Simulation summary

the aqueous conversion of [Mn(C3H2O4)(OH)(H2O)4]⁻ (octahedral, sextet, ligand bound by 1 carboxyl O) to [Mn(C3H2O4)(OH)(H2O)3]⁻ (trigonal bipyramidal, sextet, ligand bound by 1 carboxyl O), balanced by liquid water; ligand, in any protonation state: malonate; ωB97M-V/SMD//B3LYP-D4 with 12 explicit outer waters and a learned potential's vibrations (remark: not checked against measurements; unsure by about 10 kJ/mol); standard Gibbs energy change at 25 °C 15.0 kJ/mol
aqueous conversion of [Hf(H2P2O7)(OH)2(H2O)4] (pentagonal bipyramidal, singlet, ligand bound by 1 phosphoryl O, protonated at phosphoryl O ×2) to [Hf(H2P2O7)(OH)2(H2O)3] (pentagonal bipyramidal, singlet, ligand bound by 2 phosphoryl O, protonated at phosphoryl O ×2), balanced by liquid water; ligand, in any protonation state: pyrophosphate; ωB97M-V/SMD//B3LYP-D4 with 12 explicit outer waters and a learned potential's vibrations (remark: not checked against measurements; unsure by about 10 kJ/mol); standard Gibbs energy change at 25 °C 34.0 kJ/mol
aqueous conversion of [Y(C2H4NO2)(OH)(H2O)5]⁺ (dodecahedral, singlet, ligand bound by 1 amine N and 1 carboxyl O) to [Y(C2H4NO2)(OH)(H2O)6]⁺ (square antiprismatic, singlet, ligand bound by 1 carboxyl O), balanced by liquid water; ligand, in any protonation state: glycinate; LC-ωPBE-D3(BJ)/SMD//B3LYP-D4 with no outer waters (remark: not checked against measurements); standard Gibbs energy change at 25 °C 22.8 kJ/mol
aqueous conversion of [Mg(H3SiO4)(OH)(H2O)4] (octahedral, singlet, ligand bound by 1 O, protonated at O ×3) to [Mg(H3SiO4)(OH)(H2O)3] (trigonal bipyramidal, singlet, ligand bound by 1 O, protonated at O ×3), balanced by liquid water; ligand, in any protonation state: silicate; LC-ωPBE-D3(BJ)/SMD//B3LYP-D4 with no outer waters (remark: not checked against measurements); standard Gibbs energy change at 25 °C -0.8 kJ/mol
aqueous conversion of [Ce(CH4N2O)(H2O)7]³⁺ (dodecahedral, doublet, ligand bound by 1 carbonyl O) to [Ce(CH4N2O)(H2O)6]³⁺ (capped trigonal prismatic, doublet, ligand bound by 1 carbonyl O), balanced by liquid water; ligand, in any protonation state: urea; ωB97M-V/SMD//B3LYP-D4 with no outer waters (remark: not checked against measurements); standard Gibbs energy change at 25 °C 9.9 kJ/mol
aqueous conversion of [TaO(C2H3O2)2(OH)2(H2O)]⁻ (distorted octahedral, singlet, ligand bound by 2 carboxyl O) to [TaO(C2H3O2)2(OH)2]⁻ (pentagonal bipyramidal, singlet, ligand bound by 4 carboxyl O), balanced by liquid water; ligand, in any protonation state: acetate; ωB97M-V/SMD//B3LYP-D4 with no outer waters (remark: not checked against measurements); standard Gibbs energy change at 25 °C -1.5 kJ/mol
aqueous conversion of [Mn(C2H8N2)(OH)(H2O)3]⁺ (octahedral, sextet, ligand bound by 2 amine N) to [Mn(C2H8N2)(OH)(H2O)4]⁺ (octahedral, sextet, ligand bound by 1 amine N), balanced by liquid water; ligand, in any protonation state: ethylenediamine; ωB97M-V/SMD//B3LYP-D4 with 12 explicit outer waters and a learned potential's vibrations (remark: not checked against measurements; unsure by about 10 kJ/mol); standard Gibbs energy change at 25 °C 21.0 kJ/mol
the aqueous conversion of [Bi(C2H3N3)2(H2O)6]³⁺ (square antiprismatic, singlet, ligand bound by 2 ring N, protonated at ring N ×2) to [Bi(C2H3N3)2(H2O)7]³⁺ (capped square antiprismatic, singlet, ligand bound by 2 ring N, protonated at ring N ×2), balanced by liquid water; ligand, in any protonation state: 1,2,4-triazole; r²SCAN-D4/SMD//B3LYP-D4 with no outer waters (remark: not checked against measurements); standard Gibbs energy change at 25 °C 5.9 kJ/mol
aqueous conversion of [Hg(SO4)(OH)(H2O)2]⁻ (distorted seesaw, singlet, ligand bound by 1 sulfuryl O) to [Hg(SO4)(OH)]⁻ (linear, singlet, ligand bound by 1 sulfuryl O), balanced by liquid water; ligand, in any protonation state: sulfate; ωB97M-V/SMD//B3LYP-D4 with no outer waters (remark: not checked against measurements); standard Gibbs energy change at 25 °C -8.7 kJ/mol
the aqueous conversion of [Fe(C2H3O2)3(H2O)3] (octahedral, sextet, ligand bound by 3 carboxyl O) to [Fe(C2H3O2)3(H2O)] (octahedral, sextet, ligand bound by 5 carboxyl O), balanced by liquid water; ligand, in any protonation state: acetate; PBE0-D3(BJ)/SMD//B3LYP-D4 with no outer waters (remark: not checked against measurements); standard Gibbs energy change at 25 °C 2.2 kJ/mol
aqueous conversion of [Hf(C6H4NO2)(OH)3(H2O)2] (capped octahedral, singlet, ligand bound by 1 carboxyl O and 1 ring N) to [Hf(C6H4NO2)(OH)3(H2O)] (octahedral, singlet, ligand bound by 1 carboxyl O and 1 ring N), balanced by liquid water; ligand, in any protonation state: picolinate; LC-ωPBE-D3(BJ)/SMD//B3LYP-D4 with no outer waters (remark: not checked against measurements); standard Gibbs energy change at 25 °C -24.5 kJ/mol
aqueous conversion of [Ti(C6H4O2)(H2O)4]⁺ (octahedral, doublet, ligand bound by 2 phenolic O) to [Ti(C6H5O2)(OH)(H2O)4]⁺ (octahedral, doublet, ligand bound by 1 phenolic O, protonated at phenolic O), balanced by liquid water; ligand, in any protonation state: catecholate; r²SCAN-D4/SMD//B3LYP-D4 with no outer waters (remark: not checked against measurements); standard Gibbs energy change at 25 °C 12.6 kJ/mol
aqueous conversion of [Pb(H3SiO4)2(H2O)2] (seesaw, singlet, ligand bound by 2 O, protonated at O ×6) to [Pb(H3SiO4)2(H2O)] (trigonal pyramidal, singlet, ligand bound by 2 O, protonated at O ×6), balanced by liquid water; ligand, in any protonation state: silicate; ωB97M-V/SMD//B3LYP-D4 with 12 explicit outer waters and a learned potential's vibrations (remark: not checked against measurements; unsure by about 10 kJ/mol); standard Gibbs energy change at 25 °C 20.0 kJ/mol
aqueous conversion of [Au(C2H6NO)(H2O)2]²⁺ (square planar, singlet, ligand bound by 1 alcohol O and 1 amine N) to [Au(C2H7NO)(OH)(H2O)]²⁺ (square planar, singlet, ligand bound by 1 alcohol OH and 1 amine N, protonated at coordinated alcohol O), balanced by liquid water; ligand, in any protonation state: ethanolamine; LC-ωPBE-D3(BJ)/SMD//B3LYP-D4 with no outer waters (remark: not checked against measurements); standard Gibbs energy change at 25 °C 4.3 kJ/mol
the aqueous conversion of [In(C6H4O2)3]³⁻ (distorted octahedral, singlet, ligand bound by 6 phenolic O) to [In(C6H4O2)2(C6H5O2)(OH)]³⁻ (octahedral, singlet, ligand bound by 5 phenolic O, protonated at phenolic O), balanced by liquid water; ligand, in any protonation state: catecholate; LC-ωPBE-D3(BJ)/SMD//B3LYP-D4 with no outer waters (remark: not checked against measurements); standard Gibbs energy change at 25 °C 29.1 kJ/mol
aqueous conversion of [SiO(C7H4O3)(OH)2]²⁻ (tetrahedral, singlet, ligand bound by 1 phenolic O) to [Si(C7H4O3)(OH)4]²⁻ (trigonal bipyramidal, singlet, ligand bound by 1 phenolic O), balanced by liquid water; ligand, in any protonation state: salicylate; ωB97M-V/SMD//B3LYP-D4 with 12 explicit outer waters and a learned potential's vibrations (remark: not checked against measurements; unsure by about 10 kJ/mol); standard Gibbs energy change at 25 °C 7.0 kJ/mol
aqueous conversion of [Ce(HO2)(O2)(H2O)5]⁺ (roughly capped square antiprismatic, singlet, ligand bound by 3 O and 1 OH, protonated at coordinated O) to [Ce(HO2)(O2)(H2O)3]⁺ (capped trigonal prismatic, singlet, ligand bound by 3 O and 1 OH, protonated at coordinated O), balanced by liquid water; ligand, in any protonation state: peroxide; PBE0-D3(BJ)/SMD//B3LYP-D4 with no outer waters (remark: not checked against measurements); standard Gibbs energy change at 25 °C -5.9 kJ/mol
aqueous conversion of [Fe(C10H13N2O8)(H2O)] (distorted octahedral, sextet, ligand bound by 2 amine N and 3 carboxyl O, protonated at carboxyl O) to [Fe(C10H13N2O8)(H2O)] (pentagonal bipyramidal, sextet, ligand bound by 2 amine N and 4 carboxyl O, protonated at carboxyl O), ligand, in any protonation state: ethylenediaminetetraacetate; ωB97M-V/SMD//B3LYP-D4 with no outer waters (remark: not checked against measurements); standard Gibbs energy change at 25 °C -9.7 kJ/mol
aqueous conversion of [Hg(C2H7NO)(OH)]⁺ (distorted T-shaped, singlet, ligand bound by 1 alcohol OH and 1 amine N, protonated at coordinated alcohol O) to [Hg(C2H7NO)(OH)(H2O)]⁺ (T-shaped, singlet, ligand bound by 1 amine N, protonated at alcohol O), balanced by liquid water; ligand, in any protonation state: ethanolamine; ωB97M-V/SMD//B3LYP-D4 with no outer waters (remark: not checked against measurements); standard Gibbs energy change at 25 °C 12.7 kJ/mol
the aqueous conversion of [MoO(C3H2O4)(H2O)3] (distorted octahedral, singlet, ligand bound by 2 carboxyl O) to [Mo(C3H2O4)(OH)2(H2O)2] (octahedral, triplet, ligand bound by 2 carboxyl O), balanced by liquid water; ligand, in any protonation state: malonate; ωB97M-V/SMD//B3LYP-D4 with no outer waters (remark: not checked against measurements); standard Gibbs energy change at 25 °C 9.5 kJ/mol
aqueous conversion of [Cu(NH2OH)3(H2O)3]²⁺ (octahedral, doublet, ligand bound by 1 O on N and 2 amine N, protonated at O on N ×2 and amine N) to [Cu(NH2OH)3(H2O)2]²⁺ (square pyramidal, doublet, ligand bound by 2 O on N and 1 amine N, protonated at O on N and amine N ×2), balanced by liquid water; ligand, in any protonation state: hydroxylamine; PBE0-D3(BJ)/SMD//B3LYP-D4 with no outer waters (remark: not checked against measurements); standard Gibbs energy change at 25 °C 4.2 kJ/mol
aqueous conversion of [Ba(C3H2O4)(OH)(H2O)5]⁻ (distorted capped trigonal prismatic, singlet, ligand bound by 1 carboxyl O) to [Ba(C3H2O4)(OH)(H2O)3]⁻ (pentagonal bipyramidal, singlet, ligand bound by 3 carboxyl O), balanced by liquid water; ligand, in any protonation state: malonate; ωB97M-V/SMD//B3LYP-D4 with no outer waters (remark: not checked against measurements); standard Gibbs energy change at 25 °C -2.9 kJ/mol
the aqueous conversion of [Ce(H2PO2)(H2O)7]²⁺ (dodecahedral, doublet, ligand bound by 1 O) to [Ce(H2PO2)(H2O)8]²⁺ (capped square antiprismatic, doublet, ligand bound by 1 O), balanced by liquid water; ligand, in any protonation state: hypophosphite; r²SCAN-D4/SMD//B3LYP-D4 with no outer waters (remark: not checked against measurements; Ce's f orbital was held fixed, which can move it by several kJ/mol); standard Gibbs energy change at 25 °C -2.9 kJ/mol
aqueous conversion of [GeF(H2O)2]⁺ (trigonal pyramidal, singlet) to [GeF(H2O)4]⁺ (square pyramidal, singlet), balanced by liquid water; ωB97M-V/SMD//B3LYP-D4 with no outer waters (remark: not checked against measurements); standard Gibbs energy change at 25 °C 20.3 kJ/mol